Computed values

Formula  Space group  System  expt.  Theory  Result
YVSi  P4/nmm, #129  -  -  r2SCAN  compression modulus 102 GPa
Li2NbN2F  P-3m1, #164  -  -  r2SCAN  ρ_calc 4.31 g cm⁻³; energy relative to competing phases 52 meV/atom; E_coh 5.11 eV atom⁻¹
YGaMoO6  Pna21, #33  -  -  r2SCAN+rVV10  magnetic moment 0.00 μ_B/atom
Na2Mg3F8  C2/m  -  -  AFQMC on the volume (with the RPA's size correction)  AFQMC bulk modulus 57 GPa; V_AFQMC 12.52 Å^3/atom; relative change in cell volume on going from DFT to auxiliary-field QMC 1.0 %
wurtzite-derived MnGeN2  -  -  -  r2SCAN  formation energy from the elements -0.40 eV atom⁻¹
AlClF4  P21/c  -  -  r2SCAN  formation energy from the elements -2.63 eV atom⁻¹
delta-MoC  -  -  MoC (phase not stated): formation enthalpy = -28.5 kJ/mol, or -0.148 eV/atom (298.15 K)  r2SCAN  formation energy from the elements 0.16 eV atom⁻¹
Mn2CoRu5  Pmm2  -  -  r2SCAN, by a search for non-collinear orders  net magnetic moment (non-collinear calculation) 0.81 μB per formula unit
Li2BeGeO4  I-4, #82  -  -  r2SCAN  formation energy from the elements -2.35 eV atom⁻¹
In2GeTe4  P63/mmc, #194  -  -  r2SCAN+rVV10  magnetic moment 0.00 μ_B/atom
Sm2CrNiSi4  Pmmn, #59  (100) surface  -  r2SCAN  specific surface energy 1.66 J m⁻²
CuMgFeO3  Pbca, #61  -  -  r2SCAN+U  computed E_g (direct) 1.31 eV
Li3MnSiO4(O2)  P21/m, #11  -  -  HSE06  computed electronic band gap 2.29 eV
Sc2SeS2  Fddd, #70  -  -  r2SCAN+rVV10  cell volume per atom 22.0 Å^3/atom
Ga2NbO5  P-1, #2  -  -  r2SCAN  maximum local magnetic moment 0.23 μB; saturation magnetic polarisation J_s 0.02 T
Ca4P2Se  Pbam, #55  -  -  r2SCAN  cell volume per atom 26.9 Å^3/atom
BaPbGe  P2/m, #10  -  -  r2SCAN+rVV10  formation energy from the elements -0.59 eV atom⁻¹
MgBeTe2  I-42d  start: r²SCAN  -  G0W0@r2SCAN  min. E_g^dir (G0W0, r2SCAN start) 3.54 eV; difference between the direct and fundamental band gaps (G0W0 from r2SCAN) 0.00 eV
YScO2(O2)  P-1, #2  -  -  r2SCAN  cell volume per atom 11.7 Å^3/atom
SiB12C2  Cm, #8  -  -  r2SCAN  cell volume per atom 7.6 Å^3/atom
CuFeNbO6  Pmmm, #47  -  -  r2SCAN+U  maximum local magnetic moment 3.82 μB; saturation magnetic polarisation J_s 0.00 T; abs((N_↑ − N_↓)/(N_↑ + N_↓)) at E_F 91 %; ferromagnetic stabilization energy relative to the lowest competing magnetic order -13 meV per magnetic atom
AlGeBi  Cc, #9  -  -  r2SCAN+rVV10  formation energy from the elements 0.08 eV atom⁻¹
alpha-Bi2O3  -  -  band gap = 2.8 eV (α, monoclinic)  HSE06  computed electronic band gap 3.37 eV
HgP2  P-3m1, #164  -  -  r2SCAN+rVV10  magnetic moment 0.00 μ_B/atom